compound  system  theory  result
gaseous InF3(NMe3)  -  PBE0-D3(BJ)  In-F distance (centre to ligand) 1.953 Å; In-N distance (centre to ligand) 2.253 Å; intrinsic atomic orbital charge on the central In 1.58 e; Bader charge on the central In 2.03 e
gaseous InF2  name: indium difluoride  ωB97X-D3(BJ)  In-F distance (center to ligand) 1.958 Å; F-In-F angle 116 degrees
gaseous InF3(CO)  name: carbonyltrifluoroindium  ωB97X-D3(BJ)  In-F distance (center to ligand) 1.934 Å; In-C distance 2.509 Å; C-In-F angle 94 degrees; F-In-F angle 119 degrees
gaseous InF3(NCMe)  NCMe: acetonitrile  PBE0-D3(BJ)  In-F distance (centre to ligand) 1.942 Å; In-N distance (centre to ligand) 2.263 Å; intrinsic atomic orbital charge on the central In 1.62 e; Bader charge on the central In 2.08 e
gaseous InF3(NHMe2)  -  PBE0-D3(BJ)  In-F distance (centre to ligand) 1.954 Å; In-N distance (centre to ligand) 2.251 Å; intrinsic atomic orbital charge on the central In 1.59 e; Bader charge on the central In 2.04 e
reactant adduct in the vapor-phase ligand-exchange step InF3 + Si2H6 → InHF2 + SiH3SiH2F  calculated as a singlet  ωB97X-D3(BJ)  In-F distance (bond that the reaction breaks) 1.96 Å; In-F Mayer bond order (bond that the reaction breaks) 0.74; Si-H distance (bond that the reaction breaks) 1.54 Å; Si-H Mayer bond order (bond that the reaction breaks) 0.71; In-H distance (bond that the reaction forms) 2.02 Å; In-H Mayer bond order (bond that the reaction forms) 0.23
gas-phase abstraction from InF3 by atomic hydrogen to form InF2 and HF  -  ωB97X-D3(BJ)  In-F distance (reacting bond in the first reactant) 1.92 Å; In-F Mayer bond order (reacting bond in the first reactant) 0.91; Hirshfeld charge on the In in the first reactant 0.99 e
gaseous InF(OH)2⁻  doublet, anion of: fluorodihydroxoindium  ωB97X-D3(BJ)  In-F distance 2.049 Å; In-O distance (center to ligand) 2.069 Å; smallest F-In-O angle 101 degrees; largest F-In-O angle 110 degrees; O-In-O angle 104 degrees
gaseous InF2Br⁻  doublet, anion of: bromodifluoroindium  ωB97X-D3(BJ)  In-F distance (center to ligand) 2.019 Å; In-Br distance 2.583 Å; smallest Br-In-F angle 107 degrees; largest Br-In-F angle 108 degrees; F-In-F angle 105 degrees